rVV10 gives WMo<sub>3</sub>S<sub>8</sub> (#187) (remark: without LO-TO splitting) a highest zone-center phonon of 446 cm⁻¹.
PBE predicts that δ1-MoN (ε<sub>biax</sub> = -1.5% in the (0001) plane) (remark: without LO-TO splitting) has a highest zone-center phonon of 502 cm⁻¹.
MACE-MPA-0+D3(BJ) (machine-learned potential) gives In5Ga3S8 (P3m1) a formation energy of -0.63 eV per atom.
PBE gives Mg<sub>7</sub>FeRh<sub>3</sub>Cu<sub>3</sub> (#194) a volume of 16.7 Å³ per atom.
PET-OMat-S (machine-learned potential) gives TaNbN<sub>2</sub> (#26) a volume of 13.2 Å³ per atom.
MACE-MPA-0 (machine-learned potential) gives FeNiSi<sub>2</sub>O<sub>6</sub> (#148) an elastic constant C44 of 22.13 GPa.
PET-MAD-S 1.6+D3(BJ) (machine-learned potential) gives In<sub>2</sub>Ga<sub>2</sub>S<sub>3</sub>Se (#156) an elastic constant C44 of 9.76 GPa and a Poisson's ratio (Hill average) of 0.267.
In the lab, In2O3 (Ia-3) shows a formation enthalpy of -934.5 kJ/mol. LDA gives In<sub>2</sub>O<sub>3</sub> (#164) (remark: doubtful: it includes the strain energy of another functional's geometry) a formation energy of -1.79 eV per atom.
PBEsol predicts that B<sub>2</sub>NP (#156) has a formation energy of -0.34 eV per atom.
PBEsol gives Sc<sub>2</sub>O<sub>2</sub>S (#194) (uniaxially strained by +1% along [1-100]) (remark: without LO-TO splitting) a highest zone-center phonon of 607 cm⁻¹.
LDA (VWN) predicts that GaAlN<sub>2</sub> (#156) has a theoretical band gap of 2.60 eV.
PBE+U predicts that La2Cr2O7 (Cc) has a lattice constant a of 10.40 Å, a lattice constant b of 10.38 Å, a lattice constant c of 7.355 Å and a β of the conventional cell of 135.0 °.